{"formula": "kyanite (Al2SiO5)", "sg": "P-1", "xc": "DFT (r2SCAN)", "hole effective mass (harmonic mean over directions) [m_0]": 2.407}
{"formula": "HgCoC4N4Se4", "sg": "I-4, No. 82", "case": "+1.6% biaxial strain in the (001) plane", "xc": "DFT (PBEsol)", "remark": "doubtful: it relaxed to a cell whose proportions differ from the given one's by over 8%", "hole effective mass (harmonic mean over directions) [m_0]": 1.959, "maximum local spin moment [μ_B]": 2.255, "energy relative to the unstrained structure [meV per atom]": 0.577, "mean in-plane normal stress in the tension-positive convention [GPa]": 0.274}
{"formula": "Ga3N2Sb", "sg": "R32, No. 155", "xc": "r²SCAN+rVV10", "hole effective mass (harmonic mean over directions) [m_0]": 1.777}
{"formula": "Hf2GeSiO8", "sg": "P-4m2, No. 115", "case": "+0.5% biaxial strain in the (001) plane", "xc": "DFT-LDA", "hole effective mass (harmonic mean over directions) [m_0]": 3.211}
{"formula": "Y2S3", "sg": "Ia-3", "xc": "DFT (PBEsol)", "hole effective mass (harmonic mean over directions) [m_0]": 0.770}
{"formula": "Ga2AlAs3", "sg": "Cm, No. 8", "xc": "DFT (PBEsol)", "hole effective mass (harmonic mean over directions) [m_0]": 0.118, "GH [GPa]": 41.89, "modulus of elasticity (Hill average) [GPa]": 104.9, "ν_VRH": 0.252, "empirical-model Hv [GPa]": 6.325}
{"formula": "Pb2SrCaS4", "sg": "P2/m, No. 10", "xc": "GLLB-SC", "hole effective mass (harmonic mean over directions) [m_0]": 0.430}
{"formula": "GdNbO4", "sg": "C2/c, No. 15", "case": "+1% uniaxial strain along [010]", "xc": "DFT (PBEsol)", "hole effective mass (harmonic mean over directions) [m_0]": 1.609, "maximum local spin moment [μ_B]": 6.873, "energy relative to the unstrained structure [meV per atom]": 0.679, "σ (uniaxial, tension positive) [GPa]": 1.736}